Q: What does RPBE give for Sc at the coincidence interface of Cu(111) with bcc Ta(110) (one solute atom per 0.78 nm², matched at 14:10 surface cells, rotated by 10.2°, Ta strained by 3.1% and -2.7%) (remark: the same calculation in r2SCAN missed its lab check; an idealized interface, with no sites tried inside the Ta; the conductor would break within itself first)?
A: The Δ(2γ_int) per solute atom in the Rice-Wang model, solute on the Ta fracture surface (negative = embrittling) is 0.54 eV.

Task: estimate the GGA-PBEsol result for Sb substituting for Si at the coincidence NiSi2–α-quartz interface (Si-terminated NiSi2(111), O-terminated SiO2(0001)) (1 solute per 0.88 nm², 7:4 surface unit cell match, twist angle 19.1°, SiO2 strain 2.4% and 2.4%) (remark: the same calculation in r2SCAN missed its lab check; an idealized interface, with no sites tried inside the SiO2; the partner has distorted; the fracture surfaces are metastable; the conductor would break within itself first; the bare oxygen-rich face may have a lower form).
Answer: Rice-Wang embrittlement energy per solute atom, signed negative for embrittlers and positive for cohesion enhancers, solute ending up on the NiSi2 fracture surface -0.59 eV

Q: What does RPBE give for substitutional Co on the Al sublattice at the Σ7 (321)/[-111] STGB in CsCl-type RuAl (solute coverage of one atom per 1.00 nm²) (remark: not checked against measurements)?
A: The ΔW_sep per solute atom (Rice-Wang), as-cleaved solute site, negative for embrittlement is 0.24 eV.

Q: What does RPBE give for C at the Mo(110)/β-Si3N4(0001) coincidence interface (1 solute per 1.05 nm², 15:2 surface unit cell match, twist angle 19.5°, Si3N4 strain 3.6% and 1.5%) (remark: the same calculation in r2SCAN missed its lab check; an idealized interface, with no sites tried inside the Si3N4; a lower structure may exist; the fracture surfaces are metastable)?
A: The Δ(2γ_int) per solute atom in the Rice-Wang model, solute on the Mo fracture surface (negative = embrittling) is 0.12 eV.

Task: estimate the GGA-PBEsol result for hcp Ru (10-13)[1-210] symmetric tilt grain boundary containing Ag (solute coverage of one atom per 0.67 nm²) (remark: only its sign in r2SCAN was checked against measurements).
Answer: ΔW_sep per solute atom (Rice-Wang), as-cleaved solute site, negative for embrittlement -1.58 eV

Task: estimate the RPBE result for Ti substituting for Mo at the coincidence interface of tetragonal MoSi2(110) with Ti-terminated TiN(111) (1 solute per 0.71 nm², 4:9 surface unit cell match, twist angle 0.1°, TiN strain 0.9% and 0.6%) (remark: the same calculation in r2SCAN missed its lab check; an idealized interface, with no sites tried inside the TiN; the conductor would break within itself first).
Answer: Rice-Wang embrittlement energy per solute atom, signed negative for embrittlers and positive for cohesion enhancers, solute ending up on the TiN fracture surface 2.03 eV

Q: What does GGA-PBEsol give for Ti replacing Al at the coincident-site interface formed by Al-terminated θ-CuAl2(001) and O-terminated α-quartz SiO2(0001) (1 solute per 1.08 nm², 3:5 surface unit cell match, twist angle 15°, SiO2 strain 3.5% and -0.4%) (remark: the same calculation in r2SCAN missed its lab check; an idealized interface, with no sites tried inside the SiO2; the partner has distorted; the conductor would break within itself first; the fracture surfaces are metastable; the bare oxygen-rich face may have a lower form)?
A: The Rice-Wang embrittlement energy per solute atom, signed negative for embrittlers and positive for cohesion enhancers, solute ending up on the CuAl2 fracture surface is 0.17 eV.

Q: What does RPBE+D4 give for Ti at the coherent interface of Cu(111) with two sheets of h-BN (one solute atom per 0.66 nm², matched at 1:1 surface cells, rotated by 0°, BN strained by 0.7% and 0.7%) (remark: the same calculation in r2SCAN missed its lab check; an idealized interface, with no sites tried inside the BN; its dispersion energy is unsure; its electronic state is unsure; includes a transfer of charge that parted faces wouldn't have)?
A: The Rice-Wang embrittlement energy per solute atom, signed negative for embrittlers and positive for cohesion enhancers, solute ending up on the BN fracture surface is 3.38 eV.

Q: What does RPBE give for P at the Cu(111)/Ta-terminated rock-salt TaN(111) coincidence interface (1 solute per 0.72 nm², 13:9 surface unit cell match, twist angle 13.9°, TaN strain -2.3% and -2.3%) (remark: the same calculation in r2SCAN missed its lab check; an idealized interface, with no sites tried inside the TaN; the partner has distorted; the conductor would break within itself first)?
A: The Rice-Wang embrittlement energy per solute atom, signed negative for embrittlers and positive for cohesion enhancers, solute ending up on the TaN fracture surface is -1.62 eV.

Task: estimate the RPBE result for substitutional Mo on Ru sites at the RuAl(110)/O-terminated α-quartz SiO2(0001) coincidence interface (1 solute per 1.26 nm², 10:6 surface unit cell match, twist angle 0°, SiO2 strain 1.1% and -1%) (remark: the same calculation in r2SCAN missed its lab check; an idealized interface, with no sites tried inside the SiO2; the partner has distorted; the host has moments that may be an artifact; the interface was relaxed in a higher electronic state; the conductor would break within itself first; the fracture surfaces are metastable; the bare oxygen-rich face may have a lower form).
Answer: Rice-Wang embrittlement energy per solute atom, signed negative for embrittlers and positive for cohesion enhancers, solute ending up on the RuAl fracture surface 0.21 eV

Task: estimate the GGA-PBEsol result for Cl substituting for Mo at the coincidence interface of tetragonal MoSi2(110) with N-terminated WC-type TaN(0001) (1 solute per 0.71 nm², 4:9 surface unit cell match, twist angle 0.1°, TaN strain 2.8% and 2.5%) (remark: the same calculation in r2SCAN missed its lab check; an idealized interface, with no sites tried inside the TaN; may depend strongly on the coverage; the fracture surfaces are metastable).
Answer: Rice-Wang embrittlement energy per solute atom, signed negative for embrittlers and positive for cohesion enhancers, solute ending up on the MoSi2 fracture surface -4.50 eV

Task: estimate the RPBE result for magnesium at the coincidence-lattice interface of iridium (111) with the nitrogen-terminated (111) face of TiN (1 solute per 1.02 nm², 16:13 surface unit cell match, twist angle 13.9°, TiN strain 0.8% and 0.8%) (remark: the same calculation in r2SCAN missed its lab check; an idealized interface, with no sites tried inside the TiN).
Answer: Δ(2γ_int) per solute atom in the Rice-Wang model, solute on the Ir fracture surface (negative = embrittling) -0.79 eV

Task: estimate the RPBE+D4 result for Ru at the Rh(111)/bilayer graphene coincidence interface (0.81 nm² per solute atom, 13:16 coincidence of surface unit cells, 13.9° in-plane rotation, strain in graphene of -1.6% and -1.6%) (remark: the same calculation in r2SCAN missed its lab check; an idealized interface, with no sites tried inside the graphene; its dispersion energy is unsure; its electronic state is unsure).
Answer: W_sep(with solute) − W_sep(clean) per solute atom (Rice-Wang, solute on the graphene fracture surface) 5.60 eV

Q: What does RPBE give for Na at the coincidence interface of Cu(111) with β-Si3N4(0001) (one solute atom per 0.50 nm², matched at 9:1 surface cells, rotated by 0°, Si3N4 strained by -0.3% and -0.3%) (remark: the same calculation in r2SCAN missed its lab check; an idealized interface, with no sites tried inside the Si3N4; the conductor would break within itself first; the fracture surfaces are metastable)?
A: The Δ(2γ_int) per solute atom in the Rice-Wang model, solute on the Cu fracture surface (negative = embrittling) is -1.13 eV.

Task: estimate the r²SCAN result for substitutional Cu on an Ni site at the coincidence interface between Pnma NiSi(010) and Ta-terminated WC-type TaN(0001) (1 solute per 1.42 nm², 5:19 surface unit cell match, twist angle 7.4°, TaN strain 3.5% and -3%) (remark: this method missed its lab check; an idealized interface, with no sites tried inside the TaN; the host has moments that may be an artifact; the conductor would break within itself first).
Answer: Rice-Wang embrittlement energy per solute atom, signed negative for embrittlers and positive for cohesion enhancers, solute ending up on the TaN fracture surface 0.39 eV and change in Griffith work of interfacial separation due to the solute, per unit area, solute on the TaN free surface after cleavage 0.04 J/m^2

Task: estimate the r²SCAN result for N impurity in the Σ5 (001) twist GB of fcc Ir (solute coverage of one atom per 0.74 nm²) (remark: only its sign was checked against measurements).
Answer: change in Griffith work of interfacial separation per solute atom (Rice-Wang, negative if embrittling), solute at the energetically preferred site on either fracture surface -1.45 eV and solute-induced change in work of separation, with the solute at its most stable site on either fracture surface -0.31 J/m^2

Q: What does GGA-PBEsol give for B substituting for Si at the coincidence interface of tetragonal WSi2(110) with N-terminated TiN(111) (one solute atom per 0.71 nm², matched at 4:9 surface cells, rotated by 0.2°, TiN strained by 1.2% and 0.4%) (remark: the same calculation in r2SCAN missed its lab check; an idealized interface, with no sites tried inside the TiN; the fracture surfaces are metastable)?
A: The Rice-Wang embrittlement energy per solute atom, signed negative for embrittlers and positive for cohesion enhancers, solute ending up on the TiN fracture surface is -1.04 eV.

Q: What does r²SCAN+rVV10 give for P substituting for Mo at the coincidence interface of tetragonal MoSi2(110) with bilayer graphene (0.71 nm² per solute atom, 4:13 coincidence of surface unit cells, 13.9° in-plane rotation, strain in graphene of 2.1% and 1.8%) (remark: the same calculation in r2SCAN missed its lab check; an idealized interface, with no sites tried inside the graphene)?
A: The Rice-Wang embrittlement energy per solute atom, signed negative for embrittlers and positive for cohesion enhancers, solute ending up on the MoSi2 fracture surface is -0.21 eV and the change in Griffith work of interfacial separation due to the solute, per unit area, solute on the MoSi2 free surface after cleavage is -0.05 J/m^2.

Task: estimate the RPBE result for nickel at the coincidence-lattice interface between the (111) face of Rh and the (001) face of TiN (1 solute per 1.00 nm², 16:11 surface unit cell match, twist angle 4.3°, TiN strain 2.4% and -0.8%) (remark: the same calculation in r2SCAN missed its lab check; an idealized interface, with no sites tried inside the TiN).
Answer: Rice-Wang embrittlement energy per solute atom, signed negative for embrittlers and positive for cohesion enhancers, solute ending up on the TiN fracture surface 1.85 eV

Q: What does GGA-PBEsol give for Nb segregant at the Ti-terminated Ru(0001)/TiN(111) coincidence interface (1 solute per 1.01 nm², 16:13 surface unit cell match, twist angle 13.9°, TiN strain 0.3% and 0.3%) (remark: the same calculation in r2SCAN missed its lab check; an idealized interface, with no sites tried inside the TiN; the conductor would break within itself first)?
A: The Rice-Wang embrittlement energy per solute atom, signed negative for embrittlers and positive for cohesion enhancers, solute ending up on the TiN fracture surface is 2.49 eV.

Task: estimate the GGA-PBEsol result for interstitial H at the metastable form of the coincidence interface of C54 TiSi2(001) with N-terminated wurtzite AlN(000-1) (one solute atom per 0.79 nm², matched at 4:9 surface cells, rotated by 0.1°, AlN strained by 2.5% and 1.9%, with a the shortest axis and c the longest) (remark: the same calculation in r2SCAN missed its lab check; an idealized interface, with no sites tried inside the AlN; the clean interface may be only metastable; the conductor would break within itself first; the fracture surfaces are metastable).
Answer: Rice-Wang embrittlement energy per solute atom, signed negative for embrittlers and positive for cohesion enhancers, solute ending up on the TiSi2 fracture surface -0.30 eV

Q: What does GGA-PBEsol give for interstitial O at the coherent interface of C54 TiSi2(001) with O-terminated α-quartz SiO2(0001) (one solute atom per 0.59 nm², matched at 1:1 surface cells, rotated by 0.1°, SiO2 strained by -2.9% and -3.4%, with a the shortest axis and c the longest) (remark: the same calculation in r2SCAN missed its lab check; an idealized interface, with no sites tried inside the SiO2; the fracture surfaces are metastable; the conductor would break within itself first; the bare oxygen-rich face may have a lower form)?
A: The Rice-Wang embrittlement energy per solute atom, signed negative for embrittlers and positive for cohesion enhancers, solute ending up on the TiSi2 fracture surface is -1.47 eV.

Q: What does RPBE give for Cu-doped Σ5 (310)[001] symmetric tilt grain boundary of bcc W (solute coverage of one atom per 0.79 nm²) (remark: only its sign in r2SCAN was checked against measurements)?
A: The change in Griffith work of interfacial separation per solute atom (Rice-Wang, negative if embrittling), solute at the energetically preferred site on either fracture surface is -1.49 eV.

Q: What does r²SCAN give for W occupying Si sites at the (211) twin boundary of C11b MoSi2 (solute coverage of one atom per 0.85 nm²) (remark: not checked against measurements)?
A: The change in Griffith work of interfacial separation per solute atom (Rice-Wang, negative if embrittling), solute at the energetically preferred site on either fracture surface is 0.49 eV, the solute-induced change in work of separation, with the solute at its most stable site on either fracture surface is 0.09 J/m^2 and the E(solute at its most stable site on either fracture surface) − E(solute substituted in bulk MoSi2) is -2.43 eV.